DFT results

Calculations on Mg2BrCl3 (C2/m) with r2SCAN+rVV10 yield a computed band gap of 5.92 eV. With DFT (PBE), we obtain for monoclinic Nb6C5 a density of states within about 0.4 eV of the Fermi energy of 0.355 states/eV per atom. With DFT (PBEsol), we obtain for rhombohedral GeTi2SnO8 (R3m) a conduction-band effective mass of 1.76 mₑ. Calculations on the (0001) surface of hexagonal La2O3 (P-3m1) (6.2 Å film) with PBE+D3 yield an IP of 5.67 eV. Calculations on monoclinic In2Al2Ga4As5N3 (Pm) with PET-MAD-S 1.6 (machine-learned potential) yield an aggregate compressional wave velocity V_P of 5.248 km s⁻¹, a v_t (polycrystal) of 2.922 km s⁻¹ and a Debye temperature (elastic) of 364.0 K. With DFT-LDA, we obtain for trigonal Hf2SeTe3 (P3m1) a density of states within about 0.4 eV of the Fermi energy of 0.433 states/eV per atom. Calculations on Bi2Te3-type diindium tritelluride with PBE+D3(BJ) yield a density of states within about 0.2 eV of the Fermi energy of 0.269 states/eV per atom. With HSE06@PBE, we obtain for the (100) facet of orthorhombic CdHgS2 (Pca21) (10.8 Å film) a computed direct gap E_g,dir of 1.921 eV.